Sc/F co-doped SrTiO3 perovskite (1 Sc replacing Ti and 1 F replacing O per 8 f.u.), clamped single-domain crystal at 0 K, lowest-energy atomic arrangement found, optimized at zero stress, space group Cm, referred to pseudocubic axes a ≤ b ≤ c by LDA (remark: the same calculation in r2SCAN+rVV10 missed its lab check; the cell is polar, so this may be a frozen ferroelectric's response; omits the quantum motion that keeps real SrTiO3 non-polar) -> secant permittivity along c between ±1 MV/cm 165, change in c-axis polarization on applying 1 MV/cm along c with the stiffer polarity 12.45 μC cm⁻², stored energy density at 1 MV/cm along c (stiffer field polarity) 4.74 J/cm³, field-induced polarisation along c at 1 MV/cm, softer sense 16.65 μC cm⁻², electrostatic energy density stored under a field of 1 MV/cm applied in the softer sense of the c axis 5.40 J/cm³
rutile-structured TiO2 with 2 aluminum substituted for titanium and 1 missing oxygen atom per 8 formula units, min-energy config. found, (100) film, -2% biaxial strain, SG P1, ideal rutile axes, monodomain, 0 K, const. strain by r2SCAN+rVV10 with PBEsol's Born charges and ε∞ (remark: this method missed its lab check; undoped rutile TiO2 comes out much too soft) -> effective dielectric constant perpendicular to the film plane over a ±1 MV/cm field range 31.8, out-of-plane induced polarization at 1 MV/cm (stiffer sense) 2.62 μC cm⁻², energy stored per unit volume at a through-thickness field of 1 MV/cm of the stiffer polarity 1.29 J/cm³